Computed values

gas-phase dissociation BMe2Cl⁺ → BMeCl + CH3⁺ / ωB97M-V//ωB97X-D3(BJ) (remark: not checked against measurements) / ΔE_diss(0 K): 4.02 eV
otherwise H-covered Ge(110), reaction SiHCl3(g) → SiCl3* + H* (dissociative adsorption) at two bonded surface atoms (bare Ge and bare Ge), 1.36 nm² cell / transition-state theory on HSE06-D3(BJ)//r²SCAN+rVV10 (remark: r2SCAN+rVV10 missed its lab check on barriers) / lg(r/s⁻¹) per free surface site, gas → TS, 1 Torr, 300 °C: -2.4 / lg(r/s⁻¹) per free surface site, gas → TS, 1 Torr, 400 °C: -1.9 / lg(r/s⁻¹) per free surface site, gas → TS, 1 Torr, 500 °C: -1.5 / log10 of the rate constant in s⁻¹ from the adsorbed state at 300 °C: 4.1 / log10 of the rate constant in s⁻¹ from the adsorbed state at 400 °C: 5.2 / log10 of the rate constant in s⁻¹ from the adsorbed state at 500 °C: 6.0
short-circuited Al(111)/wurtzite Al₀.₆₇Sc₀.₃₃N(0001)/Al(111) capacitor, 8 cation planes thick, ordered alloy with zigzag chains of the rarer cation, fcc Al strained to fit the film, abrupt single-domain model, with 1/3 N added for each outermost cation at its top interface, polarized away from the top interface / PBEsol with a finer k-mesh on r²SCAN+rVV10 geometries (remark: the same calculation in HSE06 missed its lab check; an electrode reconstructed) / conduction-band offset from the electrode Fermi level (P away from the interface): 0.59 eV / Schottky barrier for electrons ΦBn (P toward the contact): 0.84 eV / hole barrier Φh at the interface with negative bound polarization charge: 2.29 eV / hole Schottky barrier height with polarization pointing toward the interface: 2.03 eV
NH₃-assisted hydrolysis of the Ga–O bond in the Ga₂O₃ cluster model Ga(OH)₂(H₂O)-OGa(OH)₂(H₂O) in aqueous solution, 3 extra explicit H2O, [etchant] = 1 M, hydrolysis pathway / B3LYP-D4/C-PCM (remark: this method missed its lab check; the metal has fewer neighbors than in many solids, so may react far more easily than its film; the metal may hold too few waters; ωB97M-V's barriers on metals are below measured ones; forms with a further bridge, which can be much lower, were left out) / Gibbs free energy increase at 25 °C between the two points that define the ωB97M-V barrier: 38.1 kJ mol⁻¹
LaCl₃(s) (P63/m), etch reaction LaCl3(s) + TMEDA(g) → LaCl3(TMEDA)(g) (TMEDA = tetramethylethylenediamine) / RPBE//r²SCAN+rVV10 (remark: only r2SCAN+rVV10 has a lab check's verdict) / total reaction energy per atom removed: 0.16 eV
CoAl (Pm-3m), free-standing 0.42 nm diameter [111] nanowire, 6 atoms per repeat, as Al3Co3, 300 K, current along the wire / r²SCAN on rescaled PBEsol geometries (remark: not checked against measurements) / ballistic conductance for a Fermi level shift of -0.2 eV: 3.00 G₀ / ballistic conductance for a Fermi level shift of -0.1 eV: 3.48 G₀ / ballistic conductance for a Fermi level shift of +0.1 eV: 3.50 G₀ / ballistic conductance for a Fermi level shift of +0.2 eV: 3.58 G₀
hydroxylated α-Al₂O₃(0001) (15.3 bridging OH/nm²), band of the symmetric C-H stretch of CH3 bonded to C (2 modes per cell) at the reacting site after the step O-H* + Hf(MeCp)2Me(OMe) → O-Hf(MeCp)2(OMe)* + CH4, cell area 1.4 nm² / GGA-PBEsol (remark: not checked against measurements; the product may have lower forms) / infrared intensity I⊥ (per cell, field perpendicular to the surface plane): 2.0 km/mol
gaseous CrOCl2, name: dichlorooxochromium / ωB97M-V//ωB97X-D3(BJ) (remark: not checked against measurements; spin-contaminated) / vertical ionization energy: 10.96 eV / E(neutral) − E(anion) at the anion's equilibrium geometry: 3.49 eV
SiO₂ on (110)-oriented Si, Si atom (bonded to 4 Si at 2.35 to 2.36 Å; 2.5 Å from the defect's centre; 8.4 Å into the Si from the interface) at interstitial H (charge -1; 8.2 Å into the Si from the interface) in a stack / r²SCAN ΔSCF on HSE06 geometries (remark: atoms' shifts narrowly missed their lab check; one small model of the interface; the frozen core made Si's shifts 12% too large in test molecules) / Si 2p core-level shift (CLS) referenced to the same atom in the defect-free cell: -0.38 eV
aqueous-phase hydrolysis of the In-Sb linkage by H₃O⁺ in the In(OH)₂(H₂O)-SbH₂ cluster representing InSb, 3 extra explicit H2O, [etchant] = 1 M, hydrolysis pathway / ωB97M-V/SMD//B3LYP-D4 (remark: this method missed its lab check; includes the metal's uptake of water; the metal may hold too few waters) / G(reactant complex) − G(separated reactants) at 25 °C: -34.6 kJ mol⁻¹ / Gibbs energy of the first transition state relative to the separated reactants (3 H transfers, 25 °C): 90.1 kJ/mol / G_rel of the intermediate (bond retained, no new ligand but H₂O on the metal, T = 25 °C, isolated reactants as zero): 39.2 kJ mol⁻¹ / G_rel(TS2) at 25 °C (In–Sb bond rupture, isolated reactants = 0): 59.1 kJ mol⁻¹ / product-complex free energy at 25 °C, referenced to the free reactants: 31.3 kJ mol⁻¹
B-doped silica glass with B/Si = 4/15 (simulated as Si₃₀B₈O₇₂), reaction B-O + H2O → B-OH + H-O of one molecule with one B-O bond, at one 1.36 Å bond picked for a low transition state, with the attacked B bonded to 3 O, and the leaving O to 1 B and 1 Si at an angle of 141° to the bond, in the product / r²SCAN+rVV10 (remark: the glass is a bond-switching model) / QTAIM charge of the attacked B center: 2.43 e / AIM charge on the departing oxygen atom: -1.46 e / net Bader charge on the reacting molecule's O: -1.44 e / AIM charge on the hydrogen atom being transferred: 0.66 e
(CH₃)₃CN on Mo(110), surface cell area 1.12 nm² / rev-vdW-DF2 (remark: not checked against measurements) / mean formation energy per adsorbate at 0.9 per nm², referenced to CH₄(g), NH₃(g) and H₂(g): 0.67 eV / mean formation energy per adsorbate at 1.8 per nm², referenced to CH₄(g), NH₃(g) and H₂(g): 0.66 eV / mean formation energy per adsorbate at 2.7 per nm², referenced to CH₄(g), NH₃(g) and H₂(g): 0.74 eV / mean formation energy per adsorbate at 3.6 per nm², referenced to CH₄(g), NH₃(g) and H₂(g): 0.82 eV
NH₃ adlayer/β-Mo₂N(001) (Mo/N-terminated), surface cell area 1.08 nm² / harmonic free energies on rev-vdW-DF2 (remark: not checked against measurements; rough, and ignores reactions) / equilibrium coverage at 200 °C and 10 Pa NH₃: 0.9 per nm² / equilibrium coverage at 300 °C and 10 Pa NH₃: 0.0 per nm² / equilibrium coverage at 400 °C and 10 Pa NH₃: 0.0 per nm²
a-HfO₂ (6.7 OH/nm²), reaction [C6H13S]* + HfCl4 → Cl* + [C6H13S]HfCl3 at a full inhibitor layer of hexanethiol (bound by HexSH + OH* → C6H13S* + H2O; 4.2 per nm²), in-plane cell area 1.19 nm², pressure of the gas 10 Pa / transition-state theory on rev-vdW-DF2//r²SCAN+rVV10 (remark: not checked against measurements; from a constrained structure, not a true saddle; in the adsorbed product the ligand only bridges to the surface; one patch of a glass that a learned potential made; other bonds change too; the separated products may be too high; the top may be a constrained point on the way into the layer; with estimated vibrations) / lg(r_net / s⁻¹) per site, competing pathways excluded, T = 150 °C: -5.3 / lg(r_net / s⁻¹) per site, competing pathways excluded, T = 250 °C: -4.6 / lg(r_net / s⁻¹) per site, competing pathways excluded, T = 350 °C: -4.0
isolated He⁰–S⁰ atom pair, Φ = V/VC, with VC the bare-nucleus Coulomb repulsion, lowest electronic state found / scalar-relativistic r²SCAN (remark: not checked against measurements) / screening function Φ(R = 0.25 Å): 0.291 / screening function Φ(R = 0.3 Å): 0.249 / screening function Φ(R = 0.35 Å): 0.214 / screening function Φ(R = 0.4 Å): 0.181 / screening function Φ(R = 0.45 Å): 0.151 / screening function Φ(R = 0.5 Å): 0.125
an isolated pair of neutral B and Na atoms, lowest electronic state found, relative to the separate atoms / scalar-relativistic MP2 (remark: not checked against measurements) / interatomic potential at 2 Å: -0.100 eV / interatomic potential at 2.2 Å: -0.580 eV
4H-SiC (P63mc), F on C's site next to P on Si's site, in its lowest form at each charge / HSE (remark: not checked against measurements) / CTL (+2/+1) referenced to the valence band edge, cell volume changed hydrostatically by -1.5%: 2.056 eV / CTL (+2/+1) referenced to the valence band edge, cell volume changed hydrostatically by +1.5%: 1.981 eV / defect level E(+2/+1) − Ev, (001) biaxial strain of +2%: 1.801 eV / ε(+2/+1) − E_VBM for the lowest-energy orientation under [100] uniaxial stress at -1% strain: 1.981 eV / ε(+2/+1) − E_VBM for the lowest-energy orientation under [100] uniaxial stress at +1% strain: 1.989 eV
gas-phase reaction Hf(NMe2)4(C2H4) → Hf(NMe2)4 + C2H4 / ωB97M(2)//PBE0-D3(BJ) (remark: not checked against measurements; a ligand is only loosely held) / reaction enthalpy for bond cleavage at 298 K: 11.6 kJ mol⁻¹
gas-phase reaction Ge(NMe2)4 + NH3 → Ge(NH2)(NMe2)3 + HNMe2 / CCSD(T)//PBE0-D3(BJ) (remark: not checked against measurements; the barrier from the reactants' complex may be much higher) / Δ‡H (one step, 298 K, from separated reactants): 128.1 kJ mol⁻¹
bimolecular gas-phase abstraction step SiH₃ + SiHCl₃ → SiH₃Cl + SiHCl₂ / transition-state theory with Eckart tunneling on PBE0-D3(BJ)//ωB97X-D3(BJ) / log10 k at 100 °C (high-pressure limit, k in cm³ molecule⁻¹ s⁻¹): -22.1 / log10 k at 200 °C (high-pressure limit, k in cm³ molecule⁻¹ s⁻¹): -20.3 / log10 k at 300 °C (high-pressure limit, k in cm³ molecule⁻¹ s⁻¹): -19.0 / log10 k at 400 °C (high-pressure limit, k in cm³ molecule⁻¹ s⁻¹): -18.1
gaseous GeClI⁺, doublet, cation of: chloroiodogermylene / ωB97X-D3(BJ) / zero-point energy: 0.053 eV
a single Rh adatom on one layer of pseudomorphic Ir on Rh(111) / RPBE (remark: not checked against measurements; the added element's arrangement is assumed) / adatom migration barrier for hopping in the most favourable direction: 0.217 eV
GaN(101̄0) passivated with one OH group on every outermost Ga and one H atom on every outermost N, band of the N-H stretch of weakly hydrogen-bonded NH bonded to three Ga (6 modes per cell), cell area 1.0 nm² / r²SCAN+rVV10 / ⟨d⟩ of the stretching bonds: 1.027 angstrom / longitudinal Cartesian force constant between the bonded atoms: 37.5 eV/Å² / H···O hydrogen-bond length: 2.25 angstrom
unsupported (100) nanosheet of 9 cation layers taken from cubic rock-salt MgO (Fm-3m), before adsorption / r²SCAN+rVV10 (remark: not checked against measurements) / distance between cation planes 1 and 2, counting inward from the surface (average of top and bottom faces): 2.071 angstrom / distance between cation planes 2 and 3, counting inward from the surface (average of top and bottom faces): 2.098 angstrom / distance between cation planes 3 and 4, counting inward from the surface (average of top and bottom faces): 2.092 angstrom / distance between cation planes 4 and 5, counting inward from the surface (average of top and bottom faces): 2.093 angstrom
α-cristobalite SiO₂(101) with 4.9 single Si-OH groups per nm², reaction O-H* + SiMe3Cl → O-SiMe3* + HCl (first ligand exchange), 1.63 nm² surface cell / transition-state theory on rev-vdW-DF2//r²SCAN+rVV10 (remark: r2SCAN+rVV10 missed its lab check on barriers) / lg(r/s⁻¹) per free surface site, gas → TS, 1 Torr, 100 °C: -7.2 / lg(r/s⁻¹) per free surface site, gas → TS, 1 Torr, 200 °C: -5.7 / lg(r/s⁻¹) per free surface site, gas → TS, 1 Torr, 300 °C: -4.6 / lg(r/s⁻¹) per free surface site, gas → TS, 1 Torr, 400 °C: -3.9 / log10 of the rate constant in s⁻¹ from the adsorbed state at 100 °C: -1.9 / log10 of the rate constant in s⁻¹ from the adsorbed state at 200 °C: 1.0
6.25 cat.% Y + 6.25 cat.% Ga co-doped tetragonal Hf₀.₅Zr₀.₅O₂ (P42/nmc) with compensating O vacancies on 3.12% of O sites, relaxed lattice parameters and positions (zero stress), one Hf₁₄Zr₁₄Y₂Ga₂O₆₂ SQS, no configurational averaging / r²SCAN+rVV10 / effective coordination number (ECN) of Y: 7.8 / average bond length of Y: 2.320 angstrom / effective coordination number (ECN) of Hf: 6.6 / average bond length of Hf: 2.130 angstrom / effective coordination number (ECN) of Zr: 6.4 / average bond length of Zr: 2.143 angstrom
amorphous In-Ga oxide (In:Ga = 1:5), O atom (bonded to 3 Ga at 1.84 to 2.00 Å), defect-free, quenched sample 1 / LAK on r²SCAN geometries (remark: such values missed their lab check; a learned potential made the glass) / ¹⁷O C_Q: 4.08 MHz
CH₃O(ads) → HCHO(ads) + H(ads) on the Ru(101̄1) surface / harmonic transition-state theory on rev-vdW-DF2 (remark: this method missed its lab check on barriers) / log₁₀ of the forward rate constant kf (s⁻¹) at 200 °C: 6.2 / log₁₀ of the forward rate constant kf (s⁻¹) at 300 °C: 7.3 / log₁₀ of the forward rate constant kf (s⁻¹) at 400 °C: 8.1 / log10 kb (s⁻¹ per site, unit coverages) at 300 °C: 3.5
indium zinc oxide (amorphous, 1 In per 1 Zn), O atom (bonded to 2 In and 1 Zn; 3.30 Å from the defect) at interstitial H (charge -1; as H on metal; nearest metals Zn at 1.7 Å, In at 1.9 Å, Zn at 2.5 Å, Zn at 3.2 Å and In at 3.3 Å) / r²SCAN (remark: not checked against measurements; a learned potential made the glass; usually not the lowest form at this charge; without the cell's charged background, about 0.2 eV higher per unit of positive charge; with the core hole its sign may differ) / O 1s binding energy shift in the initial-state approximation, relative to the O mean in the pristine film: -0.50 eV / defect-induced initial-state shift in the O 1s binding energy of the same atom: 0.20 eV
tetragonal (P42/nmc) Hf₀.₅Zr₀.₅O₂:Ba with Ba at a cation-site fraction of 3.12% and compensating V_O at an O-site fraction of 1.56%, relaxed lattice parameters and positions (zero stress), one Zr₁₆Hf₁₅BaO₆₃ SQS, no configurational averaging / GGA-PBEsol (remark: not checked against measurements; the tetragonal cell is distorted, and is tetragonal only on average) / shortest lattice parameter of the pseudocubic cell: 5.103 angstrom / second-longest pseudocubic lattice parameter: 5.103 angstrom / largest of the three pseudocubic cell lengths: 5.142 angstrom
aqueous cleavage of the B-N bond of B(OH)2-NHB(NH2)2 (a cluster model of boron nitride) by water (helped by H3PO4), explicit solvation by 3 further H2O, 1 mol dm⁻³ etchant, by an associative mechanism / PBE0-D3(BJ)/SMD//B3LYP-D4 (remark: this method missed its lab check; the change with temperature is unreliable) / log10 of the Eyring rate constant per bond (s⁻¹) at 80 °C and 1 M etchant: 5.5 / log10 of the Eyring rate constant per bond (s⁻¹) at 160 °C and 1 M etchant: 5.1
an isolated pair of neutral He and Cd atoms, lowest electronic state found, relative to the separate atoms / scalar-relativistic r²SCAN (remark: not checked against measurements) / interatomic potential at 0.07 Å: 11192.6 eV / interatomic potential at 0.1 Å: 6494.7 eV / interatomic potential at 0.125 Å: 4480.4 eV / interatomic potential at 0.15 Å: 3254.9 eV / interatomic potential at 0.2 Å: 1927.2 eV / interatomic potential at 0.25 Å: 1253.5 eV